First-principles data

We ran DD-RSH-CAM on sodium replacing aluminum (Na_Al) in zincblende aluminum phosphide (F-43m, cubic) and found that its Na off-site displacement, q = +1 is 0.12 angstrom.